Simulation summary

(101) face of alpha-cristobalite SiO₂ carrying 4.9 hydroxyls per square nanometre as single silanols, C atom (in C6H16HfN2; bonded to 2 H, N and C; one of 2 alike) of the adsorbed product of the step O-H* + O-Hf(NEtMe)3* → (O)2Hf(NEtMe)2* + HNEtMe (earlier: Hf(NEtMe)4 binds at O-H and loses NEtMe as HNEtMe), adsorbate coverage of 0.61 per nm² by r2SCAN+rVV10 (remark: the product may have lower forms) -> bonded C–H distance 1.10 Å, bonded C–N distance 1.45 Å, r(C-C) 1.52 Å, height z (z = 0 at the top heavy atom of the adsorbate-free surface) 3.0 Å